r2SCAN+rVV10 predicts that SnTe [No. 194] has an interband ε2 (0.5 eV) of 0.83, an interband ε2 (0.75 eV) of 0.59, an interband ε2 (1 eV) of 8.1, an interband ε2 (1.25 eV) of 19, an interband ε2 (1.5 eV) of 24 and an interband ε2 (2 eV) of 40.

DFT-r2SCAN gives NbPd2Pt4 [No. 12] an interband ε2 (3 eV) of 19 and an interband ε2 (5 eV) of 6.3.

DFT-r2SCAN predicts that Sr4Pd3Zn [Pmm2] has an interband ε2 (0.5 eV) of 51, an interband ε2 (0.75 eV) of 30, an interband ε2 (1 eV) of 18, an interband ε2 (1.25 eV) of 15, an interband ε2 (1.5 eV) of 14 and an interband ε2 (2 eV) of 11.

DFT-r2SCAN gives Y11Zn4Al9 [Cmmm] an interband ε2 (0.5 eV) of 49, an interband ε2 (0.75 eV) of 38, an interband ε2 (1 eV) of 30, an interband ε2 (1.25 eV) of 26, an interband ε2 (1.5 eV) of 27 and an interband ε2 (2 eV) of 24.

DFT-r2SCAN predicts that GeMnV6 [No. 200] has an interband ε2 (3 eV) of 20 and an interband ε2 (5 eV) of 11.

DFT-r2SCAN predicts that Au4Cu3Mg2 [No. 12] has an interband ε2 (3 eV) of 8.4 and an interband ε2 (5 eV) of 4.6.

DFT-r2SCAN predicts that ILa5Pb3 [No. 193] has an interband ε2 (3 eV) of 11 and an interband ε2 (5 eV) of 7.4.

DFT-r2SCAN predicts that Mg2PdSi2 [C2/m] has an interband ε2 (0.5 eV) of 49, an interband ε2 (0.75 eV) of 29, an interband ε2 (1 eV) of 21, an interband ε2 (1.25 eV) of 17, an interband ε2 (1.5 eV) of 13 and an interband ε2 (2 eV) of 14.

DFT-r2SCAN predicts that AlLaPt2Ti [No. 119] has an interband ε2 (3 eV) of 9.9 and an interband ε2 (5 eV) of 9.9.

DFT-r2SCAN gives B2CaPd8Y [No. 191] an interband ε2 (0.5 eV) of 42, an interband ε2 (0.75 eV) of 39, an interband ε2 (1 eV) of 37, an interband ε2 (1.25 eV) of 32, an interband ε2 (1.5 eV) of 28 and an interband ε2 (2 eV) of 19.

DFT-r2SCAN gives Ca6In5Zn [No. 65] an interband ε2 (3 eV) of 8.0 and an interband ε2 (5 eV) of 5.0.

DFT-r2SCAN predicts that HfRhSr [No. 129] has an interband ε2 (3 eV) of 9.6 and an interband ε2 (5 eV) of 5.7.